Computed values

harmonic transition-state theory on rev-vdW-DF2 predicts that cyclo[C(CC)CCCHCHCH]* fragmentation to cyclo[CCCCHCHCH]* + C2* on the (10$\bar{1}$5) surface of ruthenium (remark: this method missed its lab check on barriers) has a log10 of the forward rate constant in s⁻¹ (200 °C) of -0.3, a log10 of the forward rate constant in s⁻¹ (300 °C) of 2.2, a log10 of the forward rate constant in s⁻¹ (400 °C) of 3.9 and a log10 of the backward rate constant in s⁻¹ (300 °C, per site at unit coverages) of 1.7.

harmonic transition-state theory on rev-vdW-DF2 predicts that the reaction MoO$_2$Br$_2$* + Si* → MoO$_2$Br* + SiBr* on the Mo(111) surface (remark: this method missed its lab check on barriers; a reactant or product has no intact minimum) has a log10 of the forward rate constant in s⁻¹ (200 °C, per site at unit coverages) of 2.4, a log10 of the forward rate constant in s⁻¹ (300 °C, per site at unit coverages) of 4.1 and a log10 of the forward rate constant in s⁻¹ (400 °C, per site at unit coverages) of 5.3.